First-principles data

Within r²SCAN, a neutral O vacancy (V<sub>O</sub>) (next to 3 Hf and 3 Zr) in Hf<sub>3</sub>Zr<sub>9</sub>O<sub>4</sub> (R32, no. 155) (32-atom cell) is found to have a D(E) averaged from about 0.4 eV below to about 0.4 eV above E<sub>F</sub> of 0.574 states/eV per atom.